First-principles data

[HSE06] rock-salt GaN [Fm-3m], +1.5% biaxial strain in the (110) plane, other dimensions held: mean distance to the closest neighbouring atom = 2.120 Å, minimum first-shell coordination distance d_min of Ga = 2.120 Å, d_max from Ga to its first coordination shell = 2.136 Å
[HSE06] BaLuTe2H [P4/mmm], at the lattice parameters of BaLuTe2F: mean distance to the closest neighbouring atom = 2.795 Å, mean bond length between the H site and its 2 nearest neighbours = 2.176 Å